First-principles data

We ran DFT-r2SCAN on Cu at the Σ7 (321)[-111] symmetric tilt grain boundary in fcc Al (substituting for Al 1.8 Å from the boundary plane, one solute atom per 1.19 nm²) (remark: this method missed its lab check) and found that its dopant or impurity segregation energy, bulk Al substitutional site as zero (negative if trapped) is -0.21 eV.